First-principles data

Within DFT (PBEsol), Cr diffusion in bulk hcp Ru (remark: the same calculation in r2SCAN missed its lab check) is found to have a substitutional Cr energy relative to the most stable Cr site there of 0.00 eV and an energy of the Cr_Ru–V_Ru pair relative to the most stable Cr state there of 3.08 eV.